{"compound": "Au₃Sn₆BiSb₂", "space_group": "C2/m", "system": "[001] axis strained uniaxially by -0.75%", "method": "r2SCAN meta-GGA", "softest optical mode frequency at q = 0 (negative if unstable) [cm⁻¹]": 41.23}